DFT results

GFN1-xTB (tight binding) predicts that SnSi11 (#21) (at 12 GPa) has a volume per atom of 15.8 Å³/atom.